DFT results

Within DFT-r2SCAN, cubic perovskite RbMgF3 is found to have a hole self-trapping energy of 1.31 eV, a depth of the in-gap state of the self-trapped hole of 4.02 eV and a hole polaron hopping barrier of 0.12 eV.